{"formula": "Ga_Zn-doped MgZnO₂ (Pmc2_1, 3.12% of Zn sites, 6.6×10^20 cm^-3)", "case": "periodically doped ordered alloy, neutral impurities, r2SCAN cell parameters from before doping, excluding SOC", "xc": "TASK on r²SCAN geometries", "remark": "the same calculation in HSE06 missed its lab check", "optical effective mass along a (undoped host with as many electrons in rigid bands) [m_e]": 0.446, "optical effective mass along b (undoped host with as many electrons in rigid bands) [m_e]": 0.473, "optical effective mass along c (undoped host with as many electrons in rigid bands) [m_e]": 0.458}